Computed values

- Mg$_{2}$Ag$_{4}$Si$_{2}$SeS$_{7}$ (Pm): DFT (PBEsol) static relative permittivity 8.5
- Y$_{4}$C$_{2}$SSe (P$\bar{6}$m2): DFT (PBEsol) average volume per atom 19.1 Å³ per atom